{"formula": "titanium monohydride", "sg": "#216", "xc": "the relaxation of a second structure type (r²SCAN+rVV10)", "calculated change of the functional's gap to the rock-salt form [eV]": 0.00, "change of volume to the rock-salt form [%]": -9.9}
{"formula": "Mn2Fe3Ge", "sg": "#194", "case": "(20-21) surface plane", "xc": "r2SCAN", "surface energy [J/m²]": 1.83}
{"formula": "FeNi4GeTe2", "sg": "#160", "xc": "r2SCAN", "density [g/cm³]": 7.36, "energy above competing phases [meV/atom]": 36, "cohesive energy [eV/atom]": 4.15, "states at Fermi level [per eV per atom]": 0.50}
{"formula": "Y2MoO5", "sg": "#12", "xc": "r2SCAN", "energy of formation [eV per atom]": -3.25}